Sc8CAs3S3 (space group R-3m)
functional: vdW-DF-cx
density of states N(E) averaged over approximately E_F ± 0.4 eV: 0.525 states/eV per atom

Rh₄Co (space group C2/m, monoclinic)
functional: WC
density of states N(E) averaged over approximately E_F ± 0.4 eV: 1.337 states/eV per atom
degree of spin polarisation around E_F: -6.39 %
highest spin moment of any atom: 1.686 Bohr magnetons